Computed values

Formula, Symmetry, Functional, Remark, Energy of formation [eV per atom]
Sc6Al2O, Fm-3m, r2SCAN+rVV10, -, -1.00
Cd2La3In, P4/mmm, LDA, doubtful: it includes the strain energy of another functional's geometry, -0.38
Na2ZnGeS3Te, Cm, WC, doubtful: it includes the strain energy of another functional's geometry, -0.67
YInGa2N4, I-4, r2SCAN+D3(BJ)-ATM, -, -0.74
CaZnMo2O8, I-4, GGA-PBEsol, -, -2.14
CsRbLi2Zn2O4, C222, rMS-RPBEl, -, -1.36
Ti5Ni3, P4/mmm, MACE-MPA-0 (machine-learned potential), -, -0.30
MgBi2F8, C2/m, HSE, -, -2.78
Cu2InGaO4, P2/m, r²SCAN, -, -1.39
Zr2N2S, I4/mmm, GGA-PBEsol, -, -1.58
Au4CuGaAs, P4/mmm, r²SCAN, -, 0.03
In2Sc3P3N2, C2/m, optB86b-vdW, doubtful: it includes the strain energy of another functional's geometry, -0.83
BeZn4Se3Te2, Imm2, GGA-PBEsol, -, -0.53
CaAgSeCl, R-3m, LDA, -, -1.50
InB4N3P2, Cm, vdW-DF-cx, doubtful: it includes the strain energy of another functional's geometry, -0.40
Sn3NO4F3, R3, HSE, doubtful: it includes the strain energy of another functional's geometry, -1.28
Ti2AlRh, P4/mmm, GGA-PBEsol, -, -0.57
Cd2Hg4Se5S, Cm, r²SCAN, -, -0.42
Sr2ScO4, I4/mmm, LDA, -, -3.16
TaGeSi, Cmmm, GGA-PBEsol, -, -0.37
SrAlSiP3, P21, r²SCAN, -, -0.73
Ba2Ca2BiTe2Br, I4/mmm, AM05, -, -1.48
InAl3Sb2As2, Amm2, r²SCAN, -, -0.37
mercury(II) metavanadate, Amm2, r2SCAN+D3(BJ)-ATM, -, -1.92
RbKNaP, P63mc, PET-OMAD-S (machine-learned potential), -, -0.25
Cs3TeO3F3, R3, r²SCAN, -, -2.15
TiNb2VN4, Pmm2, GGA-PBEsol, -, -1.41
SrAg5, F-43m, AM05, doubtful: it includes the strain energy of another functional's geometry, -0.13
CsK2Br3, P-3m1, rev-vdW-DF2, -, -2.01
Ti4Nb4Se3S, I4mm, r2SCAN+SOC, doubtful: it includes the strain energy of another functional's geometry, -0.90
Pb2Sn2S3Te, Pmmm, HSE, -, -0.39
Ag3InGa2S6, C2/m, r²SCAN, -, -0.51